| Compound | Space group | Case | Method | Theoretical band-gap energy [eV] | expt. |
|---|---|---|---|---|---|
| CdSe | R-3m | - | TASK | 1.8 | CdSe (hexagonal, P63mc): band gap 1.74 eV |
| RuO4 | C2/c | -3% biaxial strain in the (100) plane | GW (G0W0@r2SCAN) | 4.6 | - |
| Ge2H6O2S | Cmcm, orthorhombic | ε_[010] = -1.5%, uniaxial | rVV10 | 2.6 | - |
| MgMnPd2 | R-3m, rhombohedral | - | HSE | 0.0 | - |
| Pb2HfNbO6 | P4/mmm | P4/mmm order with 33% unlike pairs | HSE | 0.0 | - |
| TiTa2Al2 | P4/mbm, tetragonal | keeping the TiMo2Al2 lattice | HSE12 | 0.0 | - |
| orthorhombic yttrium orthoaluminate | - | ε_biax = +1% in the (001) plane | SCAN | 6.4 | - |
| Sc5SiS4 | I4/m, tetragonal | - | HISS | 0.0 | - |
| P4SiSe8 | F-43m, cubic | - | HSE | 0.7 | - |
| cesium lead iodide | Cmcm, orthorhombic | keeping the TlPbI3 lattice | HSE06@PBE | 2.8 | - |
| TaNbNi | P4/nmm, tetragonal | keeping the TaNbPd lattice | WC | 0.0 | - |
| Na2HgSiS3Se | Cm, monoclinic | - | evGW0@r2SCAN | 2.7 | - |
| Zr3O | P6_322, hexagonal | (0001) biaxial strain, ε∥ = +1%, ε⊥ = 0 | TASK | 0.0 | - |
| CaMgMo2N6 | P1, triclinic | ε_biax = +2% in the (010) plane | HSE06@PBE | 1.2 | - |
| Hf3TiP4 | P3m1 | - | r²SCAN | 0.0 | - |
| Sc4GaC2Sb | P-6m2, hexagonal | - | DFT-LDA | 0.0 | - |
| strontium aluminum niobate | Fm-3m, cubic | ε_biax = +1.5% in the (001) plane | M06-2X | 7.9 | - |
| In3Ag2Co2Sb3 | P3m1, trigonal | ε_[1-100] = -3.6%, uniaxial | HSEsol+SOC | 0.0 | - |
| TiSn2S6 | P-31m, trigonal | keeping the HfSn2S6 lattice | HSEsol | 0.9 | - |
| La3LuBiSb3 | Amm2, orthorhombic | ε_biax = +0.75% in the (001) plane | HSE | 0.0 | - |
| ScCuS2O8 | C2/m, monoclinic | - | PBEsol+U | 3.1 | - |
| Hf5Cr | Cmmm | - | EV93 | 0.0 | - |
| MgCd2Hg2Te5 | I-4m2, tetragonal | ε_[001] = +2%, uniaxial | TASK | 1.0 | - |
| HfNbTaTiC4 | P-1, triclinic | (100) biaxial strain, ε∥ = -2.4%, ε⊥ = 0 | HSE12 | 0.0 | - |
| CuAgGeS3 | Cm, monoclinic | - | HSEsol | 0.6 | - |
| sodium hexafluorotantalate | Fm-3m, cubic | - | GGA-PBEsol | 6.5 | - |
| ScTaNi4Ga2 | P-6m2, hexagonal | - | HSE | 0.0 | - |
| Ir2Ni | P-3m1 | -0.75% biaxial strain in the (11-20) plane | HSE | 0.0 | - |
| lutetium fluoride | Pmmn, orthorhombic | keeping the LaF3 lattice | HSE | 7.9 | - |
| B2 nickel monoaluminide | - | - | rSCAN | 0.0 | band gap 0 eV (CsCl structure, metallic, no gap) |
| Ga3AlTeSe3 | P3m1, trigonal | at 4 gigapascals | r2SCANh | 1.2 | - |
| CuGaSiTe4 | I-4, tetragonal | - | PBEsol+D3(BJ) | 0.6 | - |